First-principles data

ordered CaZr0.5Ti0.5SiO5 [P-1]
functional: HSE
computed direct gap Eg^dir: 5.05 eV
computed band gap including spin-orbit coupling: 5.02 eV